Simulation summary

With r2SCAN+rVV10, we obtain for CaSiH (R-3m, no. 166) an enthalpy of formation of -0.5 eV per atom.